First-principles data

| Compound | System | Theory | Hirshfeld spin population per methyl ligand (minimum value) | Maximum Hirshfeld spin on an individual methyl ligand |
|---|---|---|---|---|
| gaseous GeH2Me2⁺ | doublet, cation of: dimethylgermane | ωB97X-D3(BJ) | 0.05 | 0.69 |